Computed values

the aqueous cleavage of the Ge-Ge bond of Ge(GeH3)2F-GeH3 (a cluster model of germanium) by F⁻, 3 further explicit waters, etchant at 1 mol/L, associative path
functional: ωB97M-V/C-PCM//B3LYP-D4
remark: this method missed its lab check; no saddle was found, so a constrained structure stands in for it; in ωB97M-V/SMD it lies below a neighboring minimum, so is no barrier from that side
relative Gibbs energy of TS1 (Ge-F formation, 25 °C, separated reactants taken as zero): 37.2 kJ mol⁻¹

the aqueous cleavage of the Si-C bond of SiF3-CH3 (a cluster model of a low-k organosilicate) by acid hydrolysis with H3O⁺, 2 further explicit waters, etchant at 1 mol/L, associative path
functional: r2SCAN-D4/SMD//B3LYP-D4
remark: this method missed its lab check; in ωB97M-V/SMD it lies below a neighboring minimum, so is no barrier from that side; probably too high, as the hydronium must stay beside the bond
relative Gibbs energy of TS1 (Si-O formation, 25 °C, separated reactants taken as zero): 61.1 kJ mol⁻¹

Si–H oxidation in SiH2(GeH3)–H (SiGe cluster model) by H2O2(aq), 3 further explicit waters, etchant at 1 mol/L, multistep oxidation
functional: DLPNO-CCSD(T)/CBS//B3LYP-D4 plus ωB97M-V/SMD solvation
remark: this method missed its lab check; in ωB97M-V/SMD it lies below a neighboring minimum, so is no barrier from that side
ΔG_TS1 vs. isolated reactants (Si–O bond making plus 2 H transfers, T = 25 °C): 116.6 kJ mol⁻¹

Si-Ge bond oxidation in an aqueous medium with H2O2 as the oxidizing agent (SiGe represented by a SiH(GeH3)(SiH3)-GeH3 cluster), 3 further explicit waters, etchant at 1 mol/L, multistep oxidation
functional: ωB97M-V/C-PCM//B3LYP-D4
remark: this method missed its lab check; in ωB97M-V/SMD it lies below a neighboring minimum, so is no barrier from that side
ΔG_TS1 vs. isolated reactants (Si–O bond making plus 2 H transfers, T = 25 °C): 111.3 kJ mol⁻¹